Task: estimate the DFT (LDA) result for the (110) surface plane of CoNiAl₂ (P4/mmm) (5.9 Å film).
Answer: average nearest-neighbour interatomic distance 2.394 Å, distance between the top and bottom atomic planes of the slab 4.167 Å and shortest interatomic distance 2.347 Å

Q: What does DFT-PBEsol give for substitutional Au on the Sn site (AuSn) in NaCl-type SnS (1 in 16)?
A: The unit-cell parameter a is 5.697 Å, the average bond length at the dopant site (6 nearest neighbors) is 2.782 Å and the ΔV_atom/V_atom is -2.353 %.

Q: What does r2SCAN+rVV10 give for Li₂MgBi (P4/mmm)?
A: The DOS within ~0.4 eV of E_F is 0.216 states/eV per atom.

Task: estimate the DFT-PBEsol result for a neutral vacancy on the Sc sublattice (VSc) in ordered Sc₀.₅In₀.₅N (P3m1) (under -2% of biaxial strain in the (0001) plane, 36-atom cell) (remark: doubtful).
Answer: cell spin magnetic moment 1 μB